| Compound | Case | Method | Remark | Result |
|---|---|---|---|---|
| As_Ga near the Al2O3/cation-terminated In0.5Ga0.5As(001) interface | distance into In0.5Ga0.5As from interface 1 of 3.1 Å, interface 1 being the upper (001) face of In0.5Ga0.5As with cation termination, against Al2O3, neighbours 4 As | hybrid DFT (HSE06) | one site in one model | net spin magnetic moment in charge state +1 1 Bohr magnetons; shortest bond distance from the As atom, to a neighboring As, charge state +1 2.454 Å; Q(As) from IAO analysis, charge state +1 0.26 e; largest atomic Hirshfeld spin population, on As, charge state +1 0.19 Bohr magnetons |
| interstitial N atom located within the sheet of suspended monolayer InSe | - | hybrid DFT (HSE06) | such sites, shapes and spins missed their lab check | overall spin moment when the charge is -1 0.0 Bohr magnetons; nearest-neighbor N–In distance in charge state -1 2.08 Å; Bader charge on N (q = -1) -1.52 e |
| O vacancy with added 2 H near the interface of amorphous Al2O3 on ZnO(11-20) | 0.5 Å deep in a-Al2O3, measured from interface 1 | hybrid DFT (HSE06) | one site in one model; the passivant doesn't stay bonded at the defect | net spin magnetic moment in charge state +4 0.00 Bohr magnetons |
| La substitutional at the Mo site of freestanding single-layer 2H-MoSe2 | - | hybrid DFT (HSE06) | the spin is unsure; such sites, shapes and spins missed their lab check | overall spin moment when the charge is +1 2 Bohr magnetons; overall spin moment when the charge is 0 3 Bohr magnetons; overall spin moment when the charge is -1 2 Bohr magnetons |
| Ge dangling bond backed by Si_2Ge, with added Cl, in the interface region of SiO2 on a strain-relaxed Si0.5Ge0.5(001) substrate | d_int = 1.4 Å (in Si0.5Ge0.5, from interface #1) | hybrid DFT (HSE06) | one site in one model | net spin magnetic moment in charge state 0 0.00 Bohr magnetons; closest-neighbor bond length of the Cl atom, to Ge, charge state 0 2.192 Å; Q(Cl) from IAO analysis, charge state 0 -0.28 e |
| near-interface N vacancy complexed with 2 H atoms at Al2O3/GaN(0001) | depth 0.9 Å in the GaN, N-polar (000-1) face against Al2O3, interface 2 | hybrid DFT (HSE06) | one site in one model; the passivant doesn't stay bonded at the defect; the defect moves or rebonds away from this site | net spin magnetic moment in charge state +5 0.00 Bohr magnetons |
| V_O + F near the interface of m-HfO2(001) on amorphous SiO2 | 0.6 Å deep in a-SiO2, measured from interface 1 | hybrid DFT (HSE06) | one site in one model | net spin magnetic moment in charge state 0 1 Bohr magnetons; closest-neighbor bond length of the F atom, to Si, charge state 0 1.659 Å; Q(F) from IAO analysis, charge state 0 -0.48 e; largest atomic Hirshfeld spin population, on Hf, charge state 0 0.35 Bohr magnetons |
| interstitial H atom near the interface of SiO2 with GaN(1-100) | on the a-SiO2 side, 2.1 Å from interface 1, bonds: 1 O at charge +1, 1 Ga at charge -1 | hybrid DFT (HSE06) | one site in one model; its depth differs with its charge | net spin magnetic moment in charge state -1 0.00 Bohr magnetons; closest-neighbor bond length of the H atom, to Ga, charge state -1 1.581 Å; Q(H) from IAO analysis, charge state -1 -0.16 e |